With DD-PBE0 on HSE06 geometries, we obtain for Al on Hf's site next to Ta on Hf's site in HfO2 [Pca21] (charge +1, spin 1/2, about C1 symmetry, nucleus: O with 1 Al at 1.95 Å and 2 Hf at 2.33 to 2.46 Å, with the most spin) (remark: the electron may be partly the host's own) a Fermi contact hyperfine coupling a_iso of ¹⁷O of -45.1 MHz, an anisotropic ¹⁷O hyperfine coupling constant b (A∥ = a + 2b) of -116 MHz, an oxygen-17 quadrupole coupling constant (QCC) of -12.4 MHz and a Voronoi atomic spin population ρ of 0.765 electrons.
Calculations on the gas-phase protolysis SiH₂(N(CH₃)₂)(OCH₃) + CH₃OH → SiH(N(CH₃)₂)(OCH₃)₂ + H₂ with CCSD(T)//ωB97X-D3(BJ) yield a molar reaction enthalpy Δ_rH at T = 298 K of -110.8 kJ mol⁻¹.